Computed values

* ScCrCl6 (P-31c, #163): Boltzmann equation in r2SCAN+U+rVV10 (remark: without scattering by spins) smallest principal value of the r2SCAN+U+vdW lattice thermal conductivity tensor at 300 K 0.87 W m-1 K-1, ratio of maximum to minimum directional lattice thermal conductivity at 300 K from r2SCAN+U with van der Waals corrections 5.48, directionally averaged lattice thermal conductivity κ_lat at 300 K from r2SCAN+U with van der Waals corrections 3.45 W m-1 K-1